the product complex of the gas-phase ligand exchange RuF5 + SiCl4 → RuClF4 + SiCl3F, quartet; ωB97X-D3(BJ); entropy with respect to the infinitely separated reactants (298 K, 1 bar): -151.5 J/(mol K); sum of Hirshfeld charges on the atoms of the first reactant: -0.25 e; spin density summed over the first reactant's atoms: 2.83
non-crystalline In-Zn oxide of metal composition In:Zn = 5:1, O atom (bonded to 4 In; 2.60 Å from the defect) at an O vacancy with one H 2.8 Å away (charge -1; as H on metal; the missing O was bonded to 3 In; the metals nearest to the vacant site are In at 1.5 Å, In at 1.9 Å, In at 2.3 Å, In at 2.8 Å and In at 3.4 Å); r²SCAN (remark: such values missed their lab check; a learned potential made the glass; metals trap two of the electrons, and in HSE06 such forms are almost never as stable as charge +1); C_Q (e²qQ/h) of ¹⁷O: 2.56 MHz; quadrupolar asymmetry: 0.52
InP (111)A (clean, 2x2 reconstruction), reaction As4(g) → As4* (adsorption of a growth species), 1.80 nm² slab cell; ωB97M-V//r2SCAN+rVV10 (remark: not checked against measurements); E_ads (negative for exothermic adsorption): -0.74 eV
free sheet of graphene, one impact of a neutral 5 eV Cl atom, incident along the normal, aimed at a point 0.1 Å from the highest C atom, on a line that passes 0.10 Å from C at the top and 1.36 Å from C at the top, slab at 0 K, at the moment of the greatest force on the projectile; r²SCAN (remark: not checked against measurements; one trajectory, not a mean); E_pot − E_pot(slab at rest, projectile at ∞): 2.91 eV
pristine Cu(110), ordered monolayer of the phosphonic acid C12H27O3P (R-PO(OH)2 → RPO3H* + ½ H2, R = dodecyl), molecules packed at 4.46 per nm², 2 to a cell; BEEF-vdW on rev-vdW-DF2 geometries (remark: this kind of calculation missed its lab check; such changes were mostly too negative; a thicker slab binds a little more weakly); work function change upon coating: -0.32 eV
polar o-ZrO2 co-doped on the cation sublattice with La (12.5%) and W (6.25%), stress-free, single Zr26La4W2O64 special quasirandom structure, collective polarization reversal through the Pbcm intermediate with oxygen crossing the cation planes; LDA (remark: the same calculation in r2SCAN+rVV10 missed its lab check; real films switch at far lower fields); intrinsic E_c from the steepest slope of the path (forward): 15.9 MV/cm; theoretical intrinsic coercivity from the steepest slope of the polarization-reversal path, backward: 17.4 MV/cm
amorphous Al2O3 capacitor with W(110) electrodes and 6.2 excess O atoms per nm², O atom (bonded to 4 Al at 1.83 to 2.09 Å; 4.0 Å from the defect's centre; 3.8 Å into the amorphous Al2O3 from the electrode's outer plane) at an O vacancy (3.8 Å into the amorphous Al2O3 from the electrode's outer plane) in a stack; LAK ΔSCF on r2SCAN geometries (remark: atoms' shifts narrowly missed their lab check; one small model of the interface; the stack has a lower, rebuilt form; includes a wider rearrangement of the stack; a lower structure may be missing); O 1s chemical shift relative to the same atom in the absence of the defect: 0.86 eV
vacancy-compensated Ba-doped Pca2₁ Hf0.5Zr0.5O2, Ba on 6.25% of cation sites and vacancies on 3.12% of O sites, (001) film, 0% biaxial strain, Hf15Zr15Ba2O62 SQS cell, single domain, axis 1 = long axis, axis 3 ∥ P (fluorite reference); GGA-PBEsol (remark: not checked against measurements); piezoelectric modulus e33: -1.51 C/m2; piezoelectric modulus e31: -1.48 C/m2; piezoelectric modulus e32: -1.94 C/m2; piezoelectric modulus e15: -0.32 C/m2; piezoelectric modulus e24: 0.53 C/m2
sinoite (Si2N2O), C replacing N, spin-polarized, total moment 0 μB at charge state +1 and 1 μB at charge state 0; HISS (remark: this method missed its lab check); transition level ε(+1/0) measured from the VBM: 0.41 eV; transition level ε(+1/0) measured down from the CBM: 7.02 eV
encounter complex in the gas-phase protolytic reaction of MoBr4 with CH3OH yielding Mo(CH3O)Br3 and HBr, spin triplet; PBE0-D3(BJ)//ωB97X-D3(BJ) (remark: not checked against measurements); enthalpy change from the free reactants at 298 K: -64.7 kJ/mol
Ni(CH2CHCH2)2 adsorbed on Ni-terminated δ-Ni2Si(100) (axes b < a < c) precovered with 6.7 CH3 per nm², simulation cell of 1.05 nm² in the surface plane; r2SCAN+rVV10//rev-vdW-DF2 (remark: a rough estimate, and no saddle; the path's top lies elsewhere); molecular penetration barrier of the covering layer, gas-phase reference: 0.68 eV
isolated Co adatom on Mo(211); GGA-PBEsol (remark: the same calculation in r2SCAN+rVV10 missed its lab check on metal adatoms; functionals disagree on its spin); ΔE_ads from the free atom (negative = exothermic): -5.537 eV
C1 Si1 (space group F-43m, cubic), fluorine interstitial at the C-core 90-degree Shockley partial, Burgers vector 1/6⟨112⟩, line along ⟨110⟩, glide plane (111), core structure: glide set, with the double-period reconstruction, one defect per 12.3 Å of line; r²SCAN (remark: this method missed its lab check in Si); binding energy to the dislocation (positive = attractive) for a mid-gap Fermi level, charge state 0 at the core and +1 in the bulk: 3.32 eV; E_b to the dislocation (q = +1, E_b > 0 attractive): 3.12 eV; E_b to the dislocation (q = -1, E_b > 0 attractive): 2.34 eV
F⁻-induced Si–Si bond scission in the silicon model cluster SiF3–SiH2F in water, with 3 extra explicit water molecules and 1 M etchant, via an associative route; ωB97M-V/SMD//B3LYP-D4 (remark: this method missed its lab check); electronic energy of adduct IM1 with respect to the separated reactants: -113.3 kJ/mol; electronic energy at the second saddle point (forming Si···O bond) with the separated reactants taken as zero: -102.2 kJ/mol; ΔE_el(separated reactants → adduct IM2): -110.6 kJ/mol; electronic energy of INT3 with respect to the isolated reactants, scissile bond broken and a new group attached to the central atom: -51.7 kJ/mol; electronic energy of TS4 relative to separated reactants, 2 H transfers: -37.9 kJ/mol; ΔE_el(separated reactants → product complex): -225.7 kJ/mol
baddeleyite-type HfO2, Al replacing Hf complexed with Lu replacing Hf, charge -1, spin 1/2, about C1 symmetry, nucleus: Hf with 7 O at 2.07 to 2.21 Å, 3.17 Å from the atom with the most spin; DD-PBE0 on HSE06 geometries (remark: this charge is never the stable one); integrated spin magnetization in the atom's Voronoi volume: -0.005 electrons
reaction Ni(CH2CHCH2)(Cp)* → Ni(cyclo[CCHCHCHCH])(CH2CHCH2)* + H* on Al/Ni-terminated NiAl(110) precovered with 12.8 Al per nm², simulation cell of 0.94 nm² in the surface plane; optB88-vdW//rev-vdW-DF2 (remark: the same calculation in rev-vdW-DF2 missed its lab check on clean surfaces' barriers; the surface itself rearranges; a lower path, on which other bonds change too, may exist); E_a from the adsorbed reactant: 2.27 eV; E_a,app (from the gas-phase reactant): 0.17 eV
wet-etch step in which aqueous H2O2 breaks the Ge-O bond of the SiGe cluster model GeH(SiH3)2-OH while keeping its own O-O bond, extra explicit H2O: 3, etchant: 1 mol/L, pathway: direct, no adduct; r2SCAN-D4/SMD//B3LYP-D4 (remark: this method missed its lab check); relative Gibbs energy of the pre-reactive complex (25 °C, separated reactants as zero): 18.8 kJ/mol; Gibbs energy of activation Δ‡G at 25 °C referenced to the separated reactants (Ge–O bond making and breaking, 4 hydrogen transfers): 67.2 kJ/mol; Gibbs energy ΔG of the post-reactive complex relative to the reactants at infinite separation (25 °C): 13.4 kJ/mol
wurtzite ZnO doped with 25% Ca on the cation sites, (0001) layer biaxially strained by +3%, one Zn36Ca12O48 quasirandom cell, no configurational averaging; LDA (remark: not checked against measurements); unit-cell edge length a: 3.423 Å; c: 4.932 Å
amorphous In-Ga oxide (In:Ga = 1:5), Ga atom (bonded to 4 O; 3.96 Å from the defect) at an O vacancy with one H 4.1 Å away (charge +1; as H on metal; the missing O was bonded to 3 Ga; the metals nearest to the vacant site are Ga at 2.2 Å, Ga at 2.6 Å, Ga at 2.9 Å, Ga at 3.1 Å and Ga at 3.1 Å); HSE06 on r2SCAN geometries (remark: such values missed their lab check; a learned potential made the glass); ⁷¹Ga quadrupole coupling constant (C_Q): -19.1 MHz
amorphous InGaZnO4 (cooled at 3 K/ps), Ga atom (bonded to 4 O; 3.23 Å from the defect) at interstitial H (charge -1; as H on metal; nearest metals In at 1.8 Å, Zn at 2.5 Å, Ga at 2.9 Å, In at 3.1 Å and Ga at 3.1 Å); LAK on r2SCAN geometries (remark: such values missed their lab check; a learned potential made the glass; usually not the lowest form at this charge; includes a lasting rearrangement of the glass); ⁷¹Ga quadrupole coupling constant (C_Q): -13.1 MHz
CF2 adsorbed on AlN(10-10) with one OH on each top Al and one H on each top N, non-dissociative adsorption, θ = 1.08 nm⁻²; r2SCAN+rVV10 (remark: the surface is metastable, as it has a lower form; at best metastable, as a reacted form is lower in r2SCAN+rVV10); total Bader charge summed over the adsorbate atoms, net of nuclear charge: -0.16 e; ΔE_vac on adsorption: 0.81 eV
IrF3 on the (100) surface of iridium; rev-vdW-DF2 (remark: this method missed its lab check on binding energies); harmonic Gibbs free energy of adsorption at 10 Pa and 200 °C: -3.09 eV; harmonic Gibbs free energy of adsorption at 10 Pa and 300 °C: -2.80 eV; harmonic Gibbs free energy of adsorption at 10 Pa and 400 °C: -2.52 eV
ZrO2(-111) (monoclinic, fluorinated surface, 18.0 F/nm²), reaction Zr(OCH3)* + 3 F* → Zr vacancy + ZrF3(OCH3)(g) at a top Zr atom (originally bonded to 6 F; already out on the surface, 6.4 Å from its lattice site), on a reconstructed surface, cell area 1.33 nm²; r2SCAN+rVV10 (remark: not checked against measurements; includes a rearrangement of the surface; the surface has many rebuilt forms, and lower ones may exist; the surface is metastable, as it has a lower form); desorption energy (E_des) of the etch product: 2.90 eV
first transition state in the aqueous cleavage of the Si-O bond of SiF-O at a corner of the prism Si6O9, on the edge between its two triangles, whose other corners bear H (a cluster model of SiO2) by HF, 3 further explicit waters, etchant at 1 mol/L, associative path; at this point: Si-F forms and H transfer; B3LYP-D4/C-PCM; Si-O bond distance (bond to the leaving group): 1.627 Å; magnitude of the imaginary wavenumber: 215 cm-1; Si-F distance (forming bond): 2.305 Å; entering group–reaction centre–leaving group angle: 81 degrees